{"formula": "reaction 2 NiCp(NO)(g) + 5/2 [AlH(CH3)2]2(g) → Ni2Al3(s) + 2 AlCp(g) + 2 CO(g) + 3/2 H2(g) + N2(g) + 8 CH4(g)", "xc": "ωB97M(2) with measured sublimation enthalpies and rev-vdW-DF2's formation energy of the solid", "remark": "the same calculation in ωB97M-V missed its lab check", "heat of reaction at 298 K (ΔH) [eV]": -6.06}
{"formula": "InGaZnO4 (R3m) with Mn on 11.1% of the In sites (1.4×10²¹ cm⁻³)", "case": "crystal with Ga and Zn in separate layers, periodic array of neutral dopants, at the undoped r2SCAN lattice, no spin-orbit coupling", "xc": "TASK on r²SCAN geometries", "remark": "not checked against measurements; other states lie between the host-like edges", "calculated doped-minus-undoped band gap difference using the host-like band edges [eV]": 0.094}
{"formula": "gaseous YCl3(NMe3)", "case": "name: trichloro(trimethylamine)yttrium", "xc": "ωB97X-D3(BJ)", "Y(center)–Cl(ligand) distance [angstrom]": 2.467, "r(Y-N) [angstrom]": 2.379, "narrowest Cl–Y–Cl angle [degrees]": 118, "maximum bond angle θ(Cl-Y-Cl) [degrees]": 119, "bond angle ∠(Cl–Y–N) [degrees]": 97}
{"formula": "aqueous reaction Si(NHSiH3)F2-NHSiH3 + HF2⁻ (Si–N scission, SiN_x cluster model)", "case": "microsolvated by 3 extra waters, 1 mol/L etchant, associative route", "xc": "LC-ωPBE-D3(BJ)/SMD//B3LYP-D4", "remark": "this method missed its lab check", "ΔG(separated reactants → adduct IM3) at 25 °C [kJ/mol]": 4.2}
{"formula": "Ge-H oxidation in Ge(GeH3)(SiH3)2-H (SiGe model cluster) by CH3COOOH(aq)", "case": "extra explicit H2O: 3, etchant: 1 mol/L, mechanism: one-step oxidation", "xc": "ωB97M-V/C-PCM//B3LYP-D4", "remark": "this method missed its lab check; B3LYP-D4 and ωB97M-V disagree, so the saddle may be misplaced; probably too high, as this functional overestimates saddles with a long O-O bond; ωB97M-V's barriers for Ge and SiGe are far above those from measured etch rates", "overall free-energy barrier ΔG‡ (25 °C, largest climb from the reactants or any earlier minimum) [kJ/mol]": 136.4, "log10 of the Eyring rate constant per bond (s⁻¹) at 25 °C and 1 M etchant": -11.1}
{"formula": "the aqueous cleavage of the Si-O bond of Si(OH)3-OSi(OSiH3)3 (a cluster model of SiO2) by acid hydrolysis with H3O⁺", "case": "3 further explicit waters, etchant at 1 mol/L, associative path", "xc": "ωB97M-V/SMD//B3LYP-D4", "remark": "this method missed its lab check; probably too high, as the hydronium must stay beside the bond", "gas-phase electronic contribution to ΔG‡ at 25 °C [kJ/mol]": -11.2, "solvation contribution to the Gibbs free energy of activation (implicit solvent, 25 °C) [kJ/mol]": 25.5, "zero-point vibrational energy (ZPVE) contribution to the Gibbs energy of activation at 25 °C [kJ/mol]": 8.3, "ΔH‡_thermal (25 °C, excl. ZPE) [kJ/mol]": -5.8, "entropic contribution (−TΔS‡) to the Gibbs free energy of activation at 25 °C [kJ/mol]": 69.4}
{"formula": "HfZrO4", "sg": "No. 7", "case": "substitutional La on the Hf site neighboring substitutional Sc on the Hf site, polar orthorhombic polymorph, (001) planes occupied alternately by hafnium and zirconium, defect with net charge -1, electron spin 1/2 and symmetry close to C1", "xc": "PBEsol on HSE06 geometries", "remark": "this charge is never the stable one", "spin population summed over all Hf atoms [electrons]": 0.00, "spin population summed over all La atoms [electrons]": 0.04, "spin population summed over all O atoms [electrons]": 0.98, "spin population summed over all Sc atoms [electrons]": -0.01, "spin population summed over all Zr atoms [electrons]": 0.00}
{"formula": "monoclinic HfO2", "case": "substitutional Al on the Hf site neighboring a Cu interstitial, charge +1, spin 1/2, about C1 symmetry, nucleus: Hf with 7 O at 2.04 to 2.22 Å, 3.88 Å from the atom with the most spin", "xc": "r²SCAN on HSE06 geometries", "remark": "hardly checked against measurements for such a metal; the isotropic part lacks core polarization", "¹⁷⁷Hf Fermi contact hyperfine interaction [MHz]": 2.75, "¹⁷⁷Hf dipolar HFC A_dip (A∥ = A_iso + 2A_dip) [MHz]": 0.81}
{"formula": "amorphous Ga-Zn oxide (Ga:Zn = 1:1)", "case": "O atom (bonded to 2 Ga and 1 Zn at 1.84 to 1.96 Å), defect-free, quenched sample 3", "xc": "HSE06 on r²SCAN geometries", "remark": "such values missed their lab check; a learned potential made the glass", "¹⁷O NMR quadrupolar coupling parameter C_Q [MHz]": 5.13}
{"formula": "zircon (ZrSiO4)", "case": "Ag interstitial", "xc": "r²SCAN with HSE06 band edges", "remark": "a lower state may be missing; less sure for a partly filled d or f shell; the carriers may be the host's own; an unsure finite-size correction; the host's gap may be too narrow", "(+3/+2) charge transition level above the VBM [eV]": 0.53, "(+3/+2) charge transition level below the CBM [eV]": 5.92}
{"formula": "interstitial O near the interface of amorphous Al2O3 on amorphous InGa3Zn2O8", "case": "0.2 Å into the amorphous InGa3Zn2O8 from interface 1, bonded to 1 O at charge +2, bonded to 2 Ga + 2 Zn at charge -2", "xc": "HISS", "remark": "one site in one model; the defect moves or rebonds away from this site; its depth differs with its charge; the same calculation in HSE06 missed its lab check", "(0/-2) charge transition level above the a-InGa3Zn2O8 VBM [eV]": 2.51}
{"formula": "a-In-Zn-O (cation ratio In:Zn = 2:1)", "case": "O atom (bonded to 4 In at 2.11 to 2.30 Å), quenched structure 4, no defects", "xc": "r²SCAN", "remark": "such values missed their lab check; a learned potential made the glass", "¹⁷O NMR quadrupolar coupling parameter C_Q [MHz]": 4.35, "η (EFG)": 0.42}
{"formula": "reaction ZrCp2Cl2* + AlCl3* → ZrCp2Cl* + AlCl4* on Al-terminated D023-ZrAl3(110)", "xc": "r²SCAN+rVV10//rev-vdW-DF2", "remark": "this method puts whole depositions too far uphill", "reaction energy at infinite separation of the adsorbed species [eV]": -0.02}
{"formula": "cubic GaAs", "case": "substitutional S on the As site neighboring an As-site vacancy, spin state with total moment 1 μB for defect charge +1 and 0 μB for defect charge 0", "xc": "r²SCAN", "remark": "one charge is never the lowest (negative U); one vibration describes it poorly; from an extrapolated curve; such values missed their lab check", "Huang–Rhys factor for lattice relaxation after the charge-state change 0 → +1, evaluated in charge state +1": 45}
{"formula": "hexagonal AlN", "sg": "No. 186", "case": "Ca on Al's site at the threading screw (c-type) dislocation, pure screw, b = [0001] along its own line, minimum-energy core found, single defect in a cell 10.0 Å long along the line", "xc": "HSE06 on r²SCAN geometries", "remark": "not checked against measurements", "thermodynamically stable defect charge state at the core, midgap Fermi level [e]": -1, "stable q (bulk site, EF − EV = Eg/2) [e]": -1, "core-site defect level (0/-1) above bulk Ev [eV]": 2.03, "charge transition level ε(+1/0) in the bulk, relative to the VBM [eV]": 0.37, "charge transition level ε(0/-1) in the bulk, relative to the VBM [eV]": 0.99}
{"formula": "amorphous 4:1:1 indium-gallium-zinc oxide", "case": "In atom (bonded to 6 O at 2.06 to 2.39 Å), quenched structure 7, no defects", "xc": "r²SCAN", "remark": "such values missed their lab check, which had only other elements; a learned potential made the glass; the sign means little, as η is near 1", "¹¹⁵In quadrupolar coupling constant C_Q [MHz]": 139, "η (EFG)": 0.96}